Computed values

LAK on r2SCAN geometries gives an In atom (neighbours O at 2.06, 2.10, 2.12, 2.14 and 2.21 Å; nearest metal Ga at 3.08 Å; 5.08 Å from the defect) at an O vacancy (charge +1; the missing O was bonded to 1 In, 1 Ga and 2 Zn; nearest metals Ga at 1.7 Å, In at 2.4 Å, Zn at 2.4 Å, Zn at 2.9 Å and Zn at 3.4 Å) in amorphous InGaZnO4 (cooled at 270 K/ps) (remark: a learned potential made the glass; the structure isn't a minimum in HSE06; this form is never the stable one in HSE06) a net s spin on the atom (in its PAW sphere) of 0.002 electrons, a net p spin on the atom (in its PAW sphere) of 0.001 electrons and a net d spin on the atom (in its PAW sphere) of 0.001 electrons.